Simulation summary

amorphous hydrogenated silicon carbonitride (a-SiCN:H) containing 39 at.% hydrogen (Si36N22C28H54 model), reaction Si-CH3 + H2O → Si-OH + CH4 of one molecule with one Si-CH3 bond, at one 1.86 Å bond picked for a low transition state, with the attacked Si bonded to 3 N and 1 C, and the leaving C to 3 H and 1 Si at angles of 109°, 112° and 113° to the bond, in the product
functional: r2SCAN+rVV10
remark: the glass is a bond-switching model
Bader charge on Si at the site of attack: 3.13 e
atoms-in-molecules (AIM) net charge of the molecule's oxygen: -1.45 e

SiN:H (amorphous, H content 20 at.%, model Si44N62H26), reaction Si-N + H2S → Si-SH + H-N of one molecule with one Si-N bond, at one 1.79 Å bond picked for a low transition state, with the attacked Si bonded to 1 H and 3 N, and the leaving N to 1 H and 2 Si at angles of 119° and 126° to the bond, with the molecule beside it, before it reacts
functional: r2SCAN+rVV10
remark: the glass is a bond-switching model
Bader charge on Si at the site of attack: 2.99 e
net Bader charge on the departing N: -1.94 e
atoms-in-molecules (AIM) net charge of the molecule's sulfur: -0.10 e
partial charge (Bader) on the transferred H: 0.02 e

OSG (SiCOH) with one methyl group per Si atom (modeled as Si22C22O33H66), reaction Si-O + HCl → Si-Cl + H-O of one molecule with one Si-O bond, at one 1.63 Å bond picked as typical, with the attacked Si bonded to 3 O and 1 C, and the leaving O to 2 Si at an angle of 145° to the bond, before the molecule comes
functional: r2SCAN+rVV10
remark: the glass is a bond-switching model
Bader charge on Si at the site of attack: 3.16 e
net Bader charge on the departing O: -1.64 e

hydrogenated amorphous silicon, with 10% H (modelled as H12Si108), reaction Si-H + HF → Si-F + H2 of one molecule with one Si-H bond, at one 1.5 Å bond picked for a low product, with the attacked Si bonded to 1 H and 3 Si, and the leaving H to 1 Si, at the transition state
functional: r2SCAN+rVV10
remark: a learned potential made the glass
Bader charge on Si at the site of attack: 0.53 e
net Bader charge on the departing H: -0.50 e
atoms-in-molecules (AIM) net charge of the molecule's fluorine: -0.77 e
partial charge (Bader) on the transferred H: 0.46 e